Calculated properties

r2SCAN+rVV10 gives a hafnium adatom on platinum (100) an energy change on exchange with a surface atom of -0.639 eV. DFT-PBEsol gives a single W adatom on Ru(0001) with Sb in a quarter of its top layer (remark: the adatom is metastable, as it's lower once it enters or rearranges the surface; the added element's arrangement is assumed) an energy change on exchange with a surface atom of -3.147 eV. r2SCAN+rVV10 gives an indium adatom on copper (110) an energy change on exchange with a surface atom of 0.172 eV. r2SCAN+rVV10 gives an isolated Cu adatom on Al(111) under 1.5% biaxial tensile strain an energy change on exchange with a surface atom of -0.391 eV. r2SCAN+rVV10 predicts that a silicon adatom on tantalum (100) has an energy change on exchange with a surface atom of 1.994 eV. DFT-PBEsol predicts that a tantalum adatom on zirconium (0001) has an energy change on exchange with a surface atom of -1.351 eV.